{"compound": "Ta3B", "space_group": "#59", "system": "compare: mixture", "method": "BEEF-vdW", "formation energy calculated with the BEEF-vdW functional [eV per atom]": -0.412, "formation energy uncertainty from the BEEF-vdW ensemble [eV per atom]": 0.064, "ensemble spread of the energy of decomposition into competing phases [meV per atom]": 14, "fraction of ensemble samples in which its formation from the competing phases is energetically favourable [%]": 13}
{"compound": "La3Mg3PdGe2", "space_group": "#189", "system": "compare: mixture", "method": "BEEF-vdW", "formation energy calculated with the BEEF-vdW functional [eV per atom]": -0.684, "formation energy uncertainty from the BEEF-vdW ensemble [eV per atom]": 0.083, "ensemble spread of the energy of decomposition into competing phases [meV per atom]": 14, "fraction of ensemble samples in which its formation from the competing phases is energetically favourable [%]": 100}